Simulation summary

r²SCAN run on CuCo2Ge2 [Pmma, orthorhombic] finished: D(E) averaged from about 0.4 eV below to about 0.4 eV above EF = 0.452 states/eV per atom, spin polarization near EF = -2.90 %, maximum local spin moment = 0.735 Bohr magnetons
r²SCAN run on BaSrTi2O6 (BST 50/50) [P4/mmm, tetragonal], 2/2 superlattice finished: ρ = 5.588 g/cm³, avg. NN distance rNN = 2.131 Å, lattice parameter a = 3.956 Å, c-axis length = 15.83 Å, average distance d_avg from Ba to the 12 nearest atoms = 2.821 Å, average distance d_avg from Sr to the 12 nearest atoms = 2.774 Å